DFT results

| Compound | Space group | Method | Density [g/cm³] | Mean distance to the nearest neighbour [Å] | Lattice constant a [Å] | Lattice constant c [Å] | Mean distance from the Br site to its 4 nearest neighbours [Å] |
|---|---|---|---|---|---|---|---|
| CdHgAsBr | R3m | PBE | 5.856 | 2.686 | 4.562 | 22.08 | 3.033 |